First-principles data

crystal	space group	system	functional	remark	result
intermetallic Zr2NiZn3	P6_3/mmc	W at the Zr position, 1 out of 12	HSE06 hybrid DFT	-	substitutional energy 1.65 eV
UPS	P4/nmm	(100) surface, 5.6 Å film	PBEsol+SOC	-	surface energy σ 1.47 J/m²
NaO2Cl	C2/c	(110) surface, 12.9 Å film	r2SCAN meta-GGA	-	surface energy σ 0.19 J/m²
intermetallic Ni2Cu2Al3	R3m	-	EAM (force field)	doubtful: it relaxed to a cell whose proportions differ from the given one's by over 8%	softest optical mode frequency at q = 0 (negative if unstable) 42.28 1/cm
zirconium niobium vanadium germanide (ZrNbVGe6)	P2	-	DFT (PBEsol)	-	formation energy from the elements -0.43 eV per atom
intermetallic Ta2Ru3In	P4/mmm	neutral In vacancy, 24-atom supercell, referenced to the pure elements	PET-OMAD-S (machine-learned potential)	-	ΔEf 1.26 eV
brownmillerite-type Ca2Al2O5	-	Ru at the Al position (4-fold site), 1 out of 8	SevenNet-0 (machine-learned potential)	-	substitutional energy 7.32 eV
HMnNiO3	Cmc2_1	-	r²SCAN+rVV10	-	highest spin moment of any atom 3.365 μ_B
intermetallic Sc2Pd2Pb	P4/mbm	-	LAK	-	calculated E_gap 0.00 eV
AlB2-type HfB2	-	Ta at the Hf position, 1 out of 8	HSE06 hybrid DFT	-	density of states N(E) averaged over approximately EF ± 0.4 eV 0.120 states/eV per atom
intermetallic Ba2SrPd9	C2/m	neutral native Sr interstitial, 36-atom supercell, referenced to the pure elements	HSE06 hybrid DFT	doubtful: it includes the strain energy of another functional's geometry	ΔEf 0.70 eV
intermetallic MnCoPdNi	P4_2/mmc	Pt at the Co position, 1 out of 8	r2SCAN meta-GGA	-	a-axis lattice constant 3.749 Å; length of lattice vector c 7.346 Å; mean dopant-site bond length (CN = 12) 2.668 Å; volumetric strain based on volume per atom 0.895 %
Nb2BAs	P6_3/mmc	(11-20) surface, 8.4 Å thick film	v2-sregTM	-	calculated E_gap 0.00 eV
PtNiZn3	C2/c	-	r2SCAN meta-GGA	-	formation energy from the elements -0.37 eV per atom
LiH2N	-	Ni at the Li position in a sheet, with 25% nickel	DFT (PBEsol)	-	IP 4.04 eV
Mg8Pt2Bi3	Cmmm	-	revTPSS	-	density of states N(E) averaged over approximately EF ± 0.4 eV 0.304 states/eV per atom